DFT results

Task: estimate the r2SCAN+rVV10 result for the reaction B-C + HBr → B-Br + H-C of one molecule with one B-C bond in non-crystalline SiBCN with 8 atom % H (represented by Si28B24N54C8H10) (at one 1.61 Å bond picked for a low transition state and for a low product, with the attacked B bonded to 2 N and 1 C, and the leaving C to 4 B at angles of 109°, 111° and 118° to the bond, in the product) (remark: the glass is a bond-switching model).
Answer: q_Bader(attacked B) 2.12 e, atoms-in-molecules (AIM) net charge of the leaving carbon -1.93 e, q_Bader(Br of the molecule) -0.61 e and net Bader charge on the transferring H 0.01 e

Task: estimate the LAK on r2SCAN geometries result for Ge (Fd-3m) substitutionally doped with 1.4×10²¹ cm⁻³ O (3.12 at.%) (periodic array of neutral dopants, at the undoped r2SCAN lattice, site symmetry mm2, no spin-orbit coupling, conduction band edge taken at L) (remark: not checked against measurements; the host is distorted throughout the cell; another form is close in energy, and other methods may prefer it; its carriers are neither clearly free nor bound).
Answer: position of the Γ conduction-band minimum relative to E_c before doping 0.032 eV, undoped-host conduction valley offset from the CBM at 0.81 along Γ→X 0.301 eV and Δ(E_valley − E_c), doped minus undoped, for the CB valley at 0.81 of Γ→X -0.233 eV

Task: estimate the PBEsol result for a cluster of 2 zinc atoms on the bare (001) face of C54 TiSi2 (lowest-energy structure found, surface reactions included) (remark: the same calculation in r2SCAN+rVV10 missed its lab check; it reacts with the surface, and a lower structure may well be missing; the thin slab distorts; the surface is metastable, as it has a lower form).
Answer: excess energy per atom relative to the bulk metal 0.26 eV and E_bind per atom, free-atom reference (positive = stable) 1.33 eV

Task: estimate the ωB97M-V/SMD//B3LYP-D4 result for the intermediate in the aqueous oxidation of the Ge-Ge bond of GeH(OH)2-GeH3 (a cluster model of germanium) by ClO⁻ (3 further explicit waters, etchant at 1 mol/L, multistep oxidation; at this point: adduct).
Answer: WBI(Ge–Ge_leaving) 0.91, q_IAO(central Ge) 1.02 e and leaving Ge atom charge (IAO) 0.23 e